First-principles data

formula; space group; system; theory; remark; highest zone-center phonon frequency [cm-1]
Sr2YS3; P-3m1; -; PBEsol; without LO-TO splitting; 276
La3GeTe2; P-3m1; -; PBEsol; without LO-TO splitting; 153
RbSrMg4; F-43m; -; MACE-MPA-0 (machine-learned potential); without LO-TO splitting; 183
B4N2PAs; P3m1; strained +0.75% in shear between [11-20] and [0001]; HSE06; without LO-TO splitting; 1064
Zr3PtSe8; P-3m1; pressure: 1.5 GPa; r²SCAN+D3(BJ); without LO-TO splitting; 274
V2GaC MAX phase; -; +1.5% (0001) biaxial strain; PBEsol; without LO-TO splitting; 709
Ba2MgCaSe4; P2/m; -; r2SCAN; without LO-TO splitting; 221
WZrTa2Ge2; I4mm; using the HfZrTa2Ge2 cell parameters; PBEsol; without LO-TO splitting; 249
Ga2Al3N5; Imm2; at 20 GPa; PBEsol; without LO-TO splitting; 846
Li2RaGeSe4; I-42m; +1.6% biaxial strain in the (001) plane, other dimensions held; PBEsol; without LO-TO splitting; 280
Sr2AgCuAs2; P-6m2; -; SevenNet-0 (machine-learned potential); without LO-TO splitting; 178
Sc2AsSe; P4/mmm; -; r2SCAN; without LO-TO splitting; 250
Ni3In; Pm-3m; +1% uniaxial strain along [110]; r2SCAN; without LO-TO splitting; 256
ordered CdSe0.2Te0.8; R3m; -; Stillinger-Weber (force field); without LO-TO splitting; 234
Ge2N2O; Cmc21; +1% uniaxial strain along [010]; PBEsol; without LO-TO splitting; 882
Mo3B4; Immm; -; HSE06; without LO-TO splitting; 794
HfZrNiSi3; Amm2; -; MACE-MPA-0 (machine-learned potential); without LO-TO splitting; 325
CoNiCuAl3; P3m1; -; SevenNet-0 (machine-learned potential); without LO-TO splitting; 277
TlAgS; P-6m2; -; r2SCAN; without LO-TO splitting; 209
Zn3CdBi2P2N8; P1; -; r2SCAN; without LO-TO splitting; 934
In4As3Bi; Amm2; -; PET-OMAD-S (machine-learned potential); without LO-TO splitting; 208
V4GaSn; P4/mmm; using the V4GaGe cell parameters; HSE06; without LO-TO splitting; 390
BeCdGe2As4; I-4; -; r2SCAN; without LO-TO splitting; 470
MgScGaS4; Imma; -; r2SCAN; without LO-TO splitting; 388